DFT results

DD-r2SCAN run on gallium nitride, Rh at the Ga position, total magnetic moment 1 μB for q = +1 and 2 μB for q = 0 (remark: such values missed their lab check) finished: full width at half maximum of the emission band at 0 K for electron capture at charge +1 = 0.45 eV, luminescence band width at 0 K for capture of a hole by the defect with charge 0 = 0.41 eV
HISS run on monoclinic HfO2 [P21/c], Te on O's site, on the O site with 4 Hf neighbours at a mean 2.20 Å, net spin 1 μB at charge +3 and 0 μB at charge +2, in a metastable form at charge +2 (remark: it has rearranged away from the named sites; one charge is never the lowest (negative U); the host also self-traps holes; such values missed their lab check) finished: luminescence band width at 0 K for capture of a hole by the defect with charge +2 = 0.50 eV
HISS run on 4H-silicon carbide, Au at the Si position, hexagonal Si site, spin moment 1 μB in charge state -2 and 0 μB in charge state -3 (remark: such values missed their lab check) finished: luminescence band width at 0 K for capture of a hole by the defect with charge -3 = 0.34 eV
DD-r2SCAN run on β-Si3N4 [P63/m], C on N's site, on the N site with 3 Si neighbours at a mean 1.73 Å, net spin 1 μB at charge 0 and 0 μB at charge -1, in a metastable form at charge -1 (remark: such values missed their lab check) finished: full width at half maximum of the emission band at 0 K for electron capture at charge 0 = 0.67 eV, luminescence band width at 0 K for capture of a hole by the defect with charge -1 = 0.66 eV
HISS run on β-gallium oxide, O vacancy, O site, CN = 3 (Ga), d_avg = 1.87 Å, M = 1 μB (q = +1), 0 μB (q = 0), metastable at q = +1 (remark: one charge is never the lowest (negative U); such values missed their lab check) finished: full width at half maximum of the emission band at 0 K for electron capture at charge +1 = 0.56 eV
HSE06 run on silicon, defect pair of a substitutional B atom and a substitutional In atom, total magnetic moment 0 μB for q = 0 and 1 μB for q = -1 (remark: the spin is unsure; such values missed their lab check) finished: full width at half maximum of the emission band at 0 K for electron capture at charge 0 = 0.14 eV, luminescence band width at 0 K for capture of a hole by the defect with charge -1 = 0.09 eV
DD-r2SCAN run on corundum (alumina), Cr at the Al position, total magnetic moment 4 μB for q = -1 and 5 μB for q = -2 (remark: such values missed their lab check) finished: luminescence band width at 0 K for capture of a hole by the defect with charge -2 = 0.67 eV
HISS run on bixbyite In2O3 [Ia-3], vacancy of O next to a vacancy of O, net spin 1 μB at charge +3 and 0 μB at charge +2, in a metastable form at charge +3 (remark: one charge is never the lowest (negative U); the pair isn't bound at some charges; such values missed their lab check) finished: full width at half maximum of the emission band at 0 K for electron capture at charge +3 = 0.37 eV
HISS run on IGZO [P2/m, monoclinic], Fe at the Ga position, cation-ordered structure, total magnetic moment 4 μB for q = +1 and 5 μB for q = 0 (remark: such values missed their lab check) finished: full width at half maximum of the emission band at 0 K for electron capture at charge +1 = 0.65 eV
DD-r2SCAN run on monoclinic ZrO2 [P21/c], Os on Zr's site, net spin 1 μB at charge +3 and 2 μB at charge +2 (remark: such values missed their lab check) finished: full width at half maximum of the emission band at 0 K for electron capture at charge +3 = 0.53 eV
DD-r2SCAN run on aluminum nitride, Si at the N position, total magnetic moment 1 μB for q = 0 and 0 μB for q = -1 (remark: such values missed their lab check) finished: full width at half maximum of the emission band at 0 K for electron capture at charge 0 = 0.52 eV, luminescence band width at 0 K for capture of a hole by the defect with charge -1 = 0.51 eV
DD-r2SCAN run on low quartz (silica), Cu interstitial, total spin moment of 1 μB in the 0 charge state and 0 μB in the -1 charge state, with a metastable structure in the -1 charge state (remark: one charge is never the lowest (negative U); such values missed their lab check) finished: full width at half maximum of the emission band at 0 K for electron capture at charge 0 = 0.68 eV, luminescence band width at 0 K for capture of a hole by the defect with charge -1 = 0.67 eV
HSE06 run on HfZrO4 [Pc], Pt on Hf's site, net spin 1 μB at charge -3 and 0 μB at charge -4 (remark: it has rearranged away from the named sites; one charge is never the lowest (negative U); one vibration describes it poorly; the host also self-traps holes; such values missed their lab check) finished: luminescence band width at 0 K for capture of a hole by the defect with charge -4 = 0.41 eV
r²SCAN run on germanium, substitutional Ti atom, total magnetic moment 0 μB for q = 0 and 1 μB for q = -1 (remark: such values missed their lab check) finished: luminescence band width at 0 K for capture of a hole by the defect with charge -1 = 0.05 eV
HSE06 run on zinc-blende SiGe [F-43m, cubic], Re at the Si position, ordered alloy, total magnetic moment 2 μB for q = +1 and 1 μB for q = 0 (remark: such values missed their lab check) finished: full width at half maximum of the emission band at 0 K for electron capture at charge +1 = 0.09 eV